DFT results

- Ba2BiTaO6 [R-3, rhombohedral], (0001) in-plane biaxial strain of -2%: PBEsol electron effective mass 0.49 m_e
- ZrSiC2 [Cm, monoclinic], at 6 GPa: PBE (remark: doubtful: the gap is so narrow that the bands may be inverted) electron effective mass 1.90 m_e
- Pb2ZrTiO6 [P4mm, tetragonal]: PBEsol (remark: doubtful) electron effective mass 0.83 m_e
- Cs2Ni3P2I2 [Fmm2, orthorhombic], (100) in-plane biaxial strain of +0.5%: PBEsol electron effective mass 0.77 m_e